AuGa2La3 (P4/mmm, tetragonal) by HSE06 -> lowest optical-branch frequency at the BZ center (negative for an imaginary mode) 40.59 1/cm
double perovskite Cs2F6InNa by r²SCAN -> lowest optical-branch frequency at the BZ center (negative for an imaginary mode) 76.11 1/cm